First-principles data

r²SCAN predicts that an extra He atom in amorphous Ru50Ta50 (in one cell, at the highest saddle of the easiest endless path, with nearby atoms Ta 1.97, Ta 2.08, Ta 2.09, Ta 2.52 Å away) (remark: a learned potential made the glass; no mode is imaginary here, as the unstable one also moves the host) has a vibrational frequency ν_min of He (lowest of 3 modes, fixed host) of 226 cm⁻¹, a median of the three helium vibration frequencies in the frozen-host approximation of 437 cm⁻¹ and a highest of the three He vibrational frequencies with host atoms fixed of 575 cm⁻¹.